DFT results

- AgCu2PTe4 (space group No. 40): TASK computed band gap 0.00 eV
- MnCo2In3 (space group P4/mmm): GGA-PBEsol computed band gap 0.00 eV
- SrTiP2O8 (space group No. 164): LDA+U computed band gap 2.59 eV; vs lab value: SrTiP2O8 (phase not stated): optical gap 3.6 eV (UV absorption edge, UV-Vis absorption)
- Ba2PbS3 (space group No. 164), P-3m1 ordering, 17% unlike pairs: HSE computed band gap 1.97 eV
- ZrSnTe10 (space group No. 38), at 4 GPa: rev-vdW-DF2 (remark: doubtful: it relaxed to a cell whose proportions differ from the given one's by over 8%) computed band gap 0.00 eV
- C4H5BrN2O (space group No. 2), at 2 GPa: HSE06+D3(BJ) computed band gap 4.87 eV
- ordered Mo0.5W0.5Pt3Ge4 (space group No. 146): r²SCAN computed band gap 0.00 eV
- FePt3 (space group No. 139), (001)-plane biaxial strain: -0.75%: HSE12s computed band gap 0.00 eV